Calculated properties

r²SCAN run on NaZr2TiSe6 (P-31m) finished: G = 17 GPa, Young's modulus = 42 GPa